Simulation summary

Q: What does rev-vdW-DF2 give for tetragonal BFO ((001) biaxial strain, ε = +1%)?
A: The out-of-plane strain ε⊥ for the (001) orientation is -1.315 %.